DFT results

With r2SCAN+D3(BJ)+SOC, we obtain for PdNbSi in Pnma (-1% uniaxial strain along [100]) a density of states N(E) averaged over approximately EF ± 0.4 eV of 0.528 states/eV per atom, an E(ε) − E(0) of 0.933 meV per atom and an applied uniaxial stress (σ > 0 for tension) of -2.041 GPa.
With LDA, we obtain for InHfTi2N4 in P2/m (+4.5% shear strain between [001] and [010]) a density of states N(E) averaged over approximately EF ± 0.2 eV of 0.484 states/eV per atom.
With PET-OMAD-S (machine-learned potential), we obtain for La3ZrIr2Rh2 in P4mm a volume of 21 Å3/atom.
With LAK, we obtain for CuZn3Hg2Mg2S8 in Pm (on the lattice of Mg2Hg2Zn3CdS8) a density of states N(E) averaged over approximately EF ± 0.4 eV of 0.324 states/eV per atom.